DFT results

According to DFT-r2SCAN, trigonal PtOsRe8 (space group P-3m1) has an energy of formation of -0.1 eV/atom. According to DFT-r2SCAN, rhombohedral VO (space group R-3) has an energy of formation of -2.2 eV/atom. As measured, VO (cubic, Fm-3m) has a formation enthalpy of -432 kJ/mol. According to DFT-r2SCAN, tetragonal Sn4GaRu2Re (space group P-4n2) has an energy of formation of 0.0 eV/atom. At the DFT-r2SCAN level, orthorhombic Ni3Co2As2 (space group Ibam) shows an energy of formation of -0.1 eV/atom. At the r2SCAN+rVV10 level, monoclinic Hg5Ag2GeS8 (space group Cm) shows an energy of formation of -0.2 eV/atom. At the vdW-DF-cx level, monoclinic SrSb2 (space group P2_1/m) shows an energy of formation of -0.7 eV/atom. At the r2SCAN+D4 level, orthorhombic ZnNbSi (space group Cmcm) shows an energy of formation of -0.3 eV/atom. According to r2SCAN+D4, tetragonal HfAlTe (space group P4/nmm) has an energy of formation of -0.6 eV/atom.